[B2GP-PLYP-D3(BJ)//ωB97X-D3(BJ)] gas-phase dissociation SiF4(py) → SiF3(py) + F, py: pyridine (remark: not checked against measurements): bond dissociation energy at 0 K = 5.77 eV
[PBE0-D3(BJ)//ωB97X-D3(BJ)] gas-phase dissociation AlMe2Et → AlMe2 + C2H5 (remark: not checked against measurements): bond dissociation energy at 0 K = 3.10 eV